LuGaSe2 (Pm) / PBEsol / mean bond length between the Lu site and its 9 nearest neighbours 2.924 Å